Q: What does r2SCAN+SOC give for a (112̄0)-oriented surface of NaZrS₂ (space group R3̄m, No. 166) (film 5.4 angstroms in thickness)?
A: The surface energy is 0.79 J/m².

Q: What does DFT-PBEsol give for a (101̄0)-oriented surface of TiPd₇Cu₄ (space group P3̄m1, No. 164) (film 7.4 angstroms in thickness)?
A: The surface energy is 1.74 J/m².

Task: estimate the DFT-HSE06 result for a (100)-oriented surface of Cs₂TlSb (space group Imm2, No. 44) (film 9.2 angstroms in thickness).
Answer: surface energy 0.17 J/m²

Task: estimate the PET-MAD-S 1.6 (machine-learned potential) result for a (001)-oriented surface of La₂HfZrPt₂ (space group Ibam, No. 72) (film 4.7 angstroms in thickness).
Answer: surface energy 1.09 J/m²

Task: estimate the DFT-PBEsol result for the (110) surface of VPdAu (space group I4mm) (9.7 Å film).
Answer: surface energy 1.95 J/m²

Task: estimate the DFT-HSE06 result for a (010)-oriented surface of Ti₃Mo₂Pt (space group Cmmm, No. 65) (film 6.6 angstroms in thickness) (remark: doubtful: it includes the strain energy of another functional's geometry).
Answer: surface energy 2.35 J/m²

Q: What does r2SCAN+rVV10 give for a (110)-oriented surface of Ti₄RhAg (space group P4/mmm, No. 123) (film 4.2 angstroms in thickness)?
A: The surface energy is 2.26 J/m².

Task: estimate the rMS-RPBEl result for a (110)-oriented surface of In₂AlAs₃ (space group C222₁, No. 20) (film 16.9 angstroms in thickness) (remark: doubtful: it includes the strain energy of another functional's geometry).
Answer: surface energy 0.70 J/m²

Q: What does DFT-HSE06 give for a (001)-oriented surface of Ca₂NbN₃ (space group C2/c, No. 15) (film 10.5 angstroms in thickness)?
A: The surface energy is 1.37 J/m².

Q: What does DFT (LDA) give for a (010)-oriented surface of SiS₂ (space group Pna2₁, No. 33) (film 11.6 angstroms in thickness) (remark: doubtful: it includes the strain energy of another functional's geometry)?
A: The surface energy is 0.76 J/m².

Task: estimate the r2SCAN+D3(BJ)-ATM result for the (100) surface of Ca2MgSe3 (space group Immm) (4.0 Å film).
Answer: surface energy 0.77 J/m²

Q: What does DFT-r2SCAN give for the (100) surface of Cd4FeOSe4 (space group I-4) (13.6 Å film)?
A: The surface energy is 0.65 J/m².

Task: estimate the AM05 result for a (112̄0)-oriented surface of Ba₅Sr₂Au₂ (space group P3̄m1, No. 164) (film 8.9 angstroms in thickness) (remark: doubtful: it includes the strain energy of another functional's geometry).
Answer: surface energy 0.54 J/m²

Task: estimate the DFT-r2SCAN result for a (100)-oriented surface of YTiIr₂Al (space group I4̄m2, No. 119) (film 4.0 angstroms in thickness).
Answer: surface energy 1.74 J/m²

Q: What does DFT-r2SCAN give for a (101)-oriented surface of VMo₂B₂ (space group P4/mbm, No. 127) (film 9.6 angstroms in thickness)?
A: The surface energy is 3.65 J/m².

Q: What does SevenNet-l3i5 (machine-learned potential) give for a (101)-oriented surface of Zr₄NiP (space group P4/mcc, No. 124) (film 6.1 angstroms in thickness)?
A: The surface energy is 1.29 J/m².

Task: estimate the DFT-r2SCAN result for the (11-20) surface of Ti3AgS6 (space group R-3) (8.8 Å film).
Answer: surface energy 0.52 J/m²

Q: What does r2SCAN+SOC give for a (001)-oriented surface of ZrPdSb (space group Pnma, No. 62) (film 11.9 angstroms in thickness) (remark: doubtful: it includes the strain energy of another functional's geometry)?
A: The surface energy is 1.49 J/m².

Task: estimate the WC result for the (10-10) surface of TiNbAl (space group P63/mmc) (7.9 Å film) (remark: doubtful: it includes the strain energy of another functional's geometry).
Answer: surface energy 2.48 J/m²

Q: What does DFT-HSE06 give for the (100) surface of FrRb4H5 (space group Immm) (8.5 Å film)?
A: The surface energy is 0.23 J/m².

Q: What does DFT-r2SCAN give for a (100)-oriented surface of MoRh₂ (space group Pnma, No. 62) (film 7.1 angstroms in thickness)?
A: The surface energy is 2.78 J/m².

Task: estimate the MS1 result for the (100) surface of In2Ga2AlN5 (space group C2) (7.4 Å film) (remark: doubtful: it includes the strain energy of another functional's geometry).
Answer: surface energy 2.31 J/m²

Task: estimate the EAM (force field) result for a (100)-oriented surface of Co₂PtNi₈ (space group C2/m, No. 12) (film 18.4 angstroms in thickness).
Answer: surface energy 2.23 J/m²

Task: estimate the PET-OMat-S (machine-learned potential) result for a (112̄0)-oriented surface of Mg₄IrPtSi₂ (space group P6̄m2, No. 187) (film 6.3 angstroms in thickness).
Answer: surface energy 1.13 J/m²